Computed values

Within DFT-r2SCAN, the (11-20) facet of trigonal Al₃PAs₂ (space group P3m1, #156) (7.9 Å film) is found to have a surface energy of 0.89 J/m2.

The (11-20) facet of trigonal In₂GaAlN₄ (space group P3m1, #156) (8.4 Å film) was studied in DFT-PBE, where its surface energy equals 1.25 J/m2.

The (11-20) facet of trigonal AlBP₂ (space group P3m1, #156) (7.0 Å film) was studied in PET-OMAD-S (machine-learned potential), where its surface energy equals 0.80 J/m2.

The (010) surface of Ga2InP2As (space group Imm2) (18.0 Å film) was studied in DFT-PBEsol, where its surface energy equals 0.84 J/m2.

Within DFT-PBE, the (11-20) surface of CdZnSeTe (space group P3m1) (8.6 Å film) (remark: doubtful: it includes the strain energy of another functional's geometry) is found to have a surface energy of 0.20 J/m2.

The (11-20) surface of YTeCl (space group P63mc) (4.2 Å film) was studied in DFT-PBEsol, where its surface energy equals 0.38 J/m2.

Within DFT-PBEsol, the (001) surface of rutile GeO2 (space group P42/mnm) (7.2 Å film) is found to have a surface energy of 2.38 J/m2.

Within MACE-MPA-0 (machine-learned potential), the (110) facet of alpha-chromium metal (6.0 Å film) is found to have a surface energy of 3.11 J/m2. In the lab, Cr (Im-3m) shows a mean surface energy of 2.3 J/m² (at the melting point).

Within DFT-PBEsol, the (010) facet of orthorhombic WMo₃ (space group Immm, #71) (4.4 Å film) is found to have a surface energy of 3.12 J/m2.

The (100) facet of tetragonal InAl₃As₄ (space group I4/mmm, #139) (5.4 Å film) was studied in DFT (LDA) (remark: doubtful: it includes the strain energy of another functional's geometry), where its surface energy equals 0.50 J/m2.

The (11-20) facet of AlB2-type titanium diboride (space group P6/mmm, #191) (7.5 Å film) was studied in SevenNet-0 (machine-learned potential), where its surface energy equals 3.34 J/m2.

Within AM05, the (001) facet of orthorhombic nickel monosilicide (space group Pnma, #62) (5.5 Å film) (remark: doubtful: it includes the strain energy of another functional's geometry) is found to have a surface energy of 2.25 J/m2.

Within DFT-PBE, the (110) surface of CuInAl (space group Fmmm) (8.8 Å film) (remark: doubtful: it includes the strain energy of another functional's geometry) is found to have a surface energy of 0.87 J/m2.

The (11-20) facet of rhombohedral lithium indium sulfide (LiInS₂) (space group R3m, #160) (7.5 Å film) was studied in DFT-PBEsol, where its surface energy equals 0.38 J/m2.

The (11-20) facet of trigonal InGaBAs₃ (space group P3m1, #156) (7.9 Å film) was studied in DFT (LDA) (remark: doubtful: it includes the strain energy of another functional's geometry), where its surface energy equals 0.51 J/m2.

Within PET-OMAD-S (machine-learned potential), the (11-20) facet of rhombohedral PtCuAl₄ (space group R-3m, #166) (6.2 Å film) is found to have a surface energy of 1.43 J/m2.

The (11-20) surface of AlV (space group P-6m2) (4.1 Å film) was studied in DFT-PBE (remark: doubtful: it includes the strain energy of another functional's geometry), where its surface energy equals 1.76 J/m2.

Within DFT (LDA), the (110) facet of tetragonal IrMn (space group P4/mmm, #123) (3.7 Å film) is found to have a surface energy of 3.67 J/m2.

The (100) facet of orthorhombic Ga₄AlAs₅ (space group Imm2, #44) (6.0 Å film) was studied in PET-MAD-S 1.6 (machine-learned potential), where its surface energy equals 0.76 J/m2.

The (110) facet of cubic MnCo (space group Pm-3m, #221) (6.0 Å film) was studied in DFT-r2SCAN (remark: doubtful: it includes the strain energy of another functional's geometry), where its surface energy equals 2.67 J/m2.

Within PET-OMat-S (machine-learned potential), the (100) facet of tetragonal LaCo₂Ge₂ (space group I4/mmm, #139) (8.0 Å film) is found to have a surface energy of 1.28 J/m2.

The (100) facet of tetragonal SrAg₂As₂ (space group P4/nmm, #129) (11.0 Å film) was studied in DFT (LDA) (remark: doubtful: it includes the strain energy of another functional's geometry), where its surface energy equals 0.89 J/m2.

Within DFT-PBE, the (110) facet of tetragonal Pb₃SnSeTe₃ (space group P4/mmm, #123) (6.4 Å film) is found to have a surface energy of 0.08 J/m2.

The (11-20) facet of rhombohedral Al₂PAs (space group R3m, #160) (11.9 Å film) was studied in DFT-r2SCAN (remark: doubtful: it includes the strain energy of another functional's geometry), where its surface energy equals 0.93 J/m2.

The (001) facet of rutile vanadium(IV) oxide (space group P4₂/mnm, #136) (5.6 Å film) was studied in DFT-PBEsol, where its surface energy equals 1.24 J/m2.

Within rigid-ion Morse (force field), the (001) facet of tetragonal SnGeO₄ (space group I4₁/a, #88) (5.4 Å film) is found to have a surface energy of 1.04 J/m2.

The (110) facet of rock-salt cadmium(II) telluride (space group Fm-3m, #225) (6.4 Å film) was studied in DFT-PBE, where its surface energy equals 0.38 J/m2.

The (100) facet of tetragonal BaNi₂As₂ (space group I4/mmm, #139) (8.3 Å film) was studied in DFT-PBE, where its surface energy equals 0.63 J/m2.

The (010) facet of orthorhombic TiW₂ (space group Cmmm, #65) (20.2 Å film) was studied in DFT-PBE, where its surface energy equals 2.65 J/m2.

Within DFT-PBE, the (10-10) facet of NiAs-type chromium monoantimonide (13.9 Å film) is found to have a surface energy of 0.91 J/m2.

Within DFT-PBEsol, the (001) facet of monoclinic Co₂AlBi (space group P2₁, #4) (15.0 Å film) (remark: doubtful: it includes the strain energy of another functional's geometry) is found to have a surface energy of 1.23 J/m2.

Within SevenNet-0 (machine-learned potential), the (110) facet of orthorhombic CoNiB (space group Fmmm, #69) (7.1 Å film) is found to have a surface energy of 2.15 J/m2.